Calculated properties

Calculations on interstitial B at the Σ5 (310)[001] symmetric tilt grain boundary in bcc Mo (boron at an areal density of one atom per 0.31 nm² of interface, tensile loading normal to the interface at 0 K, no transverse strain allowed, 52-site bicrystal with a minimum width of 5.2 Å and interfaces 13 Å apart) with RPBE (remark: not checked against measurements; too small to tell from the scatter between runs) yield an ideal tensile strength change Δσ_max/σ_max(clean GB) of 8.1 %.